Simulation summary

Within DFT (PBEsol), ordered InGa0.5Al0.5O3 in Cm (-3.6% biaxial strain in the (100) plane) (remark: doubtful) is found to have a hole conductivity effective mass (directional harmonic mean) of 1.540 m_0.
InBN2 in P3m1 was studied in DFT (PBE), where its hole conductivity effective mass (directional harmonic mean) equals 0.386 m_0.
VI2 in P-3m1 was studied in LDA (VWN), where its hole conductivity effective mass (directional harmonic mean) equals 1.358 m_0 and its highest spin magnetic moment among all atomic sites equals 2.560 Bohr magnetons.
Within DFT (PBE), ordered In0.5Ga0.375Al0.125N in Pm (+4.5% shear strain between [001] and [010]) is found to have a hole conductivity effective mass (directional harmonic mean) of 0.188 m_0, a strain energy of 5.293 meV/atom and a shear stress τ of 2.747 GPa.
TiSiO4 in P-3m1 was studied in r2SCAN meta-GGA, where its hole conductivity effective mass (directional harmonic mean) equals 1.167 m_0.
ordered WS1.5Te0.5 in P3m1 (+0.5% uniaxial strain along [1-100]) was studied in rev-vdW-DF2, where its hole conductivity effective mass (directional harmonic mean) equals 0.854 m_0, its strain energy equals 0.279 meV/atom and its tension-positive uniaxial stress equals 1.009 GPa.
Within DFT (PBEsol), ordered Zr0.5Ti0.5O2 in Cm (+1.6% uniaxial strain along [010]) (remark: doubtful) is found to have a hole conductivity effective mass (directional harmonic mean) of 6.904 m_0.
Within DFT-LDA, ordered Ge0.5Sn0.5O2 in Pmn21 is found to have a hole conductivity effective mass (directional harmonic mean) of 1.512 m_0.
Within rSCAN, Fe2SrP4O14 in P-1 (+3% biaxial strain in the (001) plane, other dimensions held) (remark: not the ground state; doubtful) is found to have a hole conductivity effective mass (directional harmonic mean) of 1.913 m_0.
Within DFT (PBEsol), TaScBa2O6 in Amm2 (+1% uniaxial strain along [010]) is found to have a hole conductivity effective mass (directional harmonic mean) of 1.604 m_0.
ordered WSe0.25S1.75 in Cm was studied in r²SCAN+D3(BJ), where its hole conductivity effective mass (directional harmonic mean) equals 0.667 m_0.
AsAl2BN4 in Pm (+0.75% biaxial strain in the (001) plane) was studied in DFT (PBE), where its hole conductivity effective mass (directional harmonic mean) equals 1.279 m_0, its strain energy equals 1.379 meV/atom and its half-trace of the in-plane stress tensor (compression negative) equals 3.135 GPa.
Within DFT (PBE), ZrGeO4 in I-4m2 (at 6 GPa) is found to have a hole conductivity effective mass (directional harmonic mean) of 4.589 m_0.
Ag2CO3 in C2/m was studied in DFT (PBE), where its hole conductivity effective mass (directional harmonic mean) equals 1.485 m_0.
Within DFT (PBE), Cu2ScGaO4 in P312 is found to have a hole conductivity effective mass (directional harmonic mean) of 2.832 m_0 and a relative energy vs. P-3m1 ordering of 5.981 meV/atom.
ordered Ge0.25Si0.75O2 in C2/m (+2% biaxial strain in the (010) plane, other dimensions held) was studied in DFT (PBE), where its hole conductivity effective mass (directional harmonic mean) equals 1.393 m_0, its strain energy equals 9.487 meV/atom and its half-trace of the in-plane stress tensor (compression negative) equals 8.566 GPa.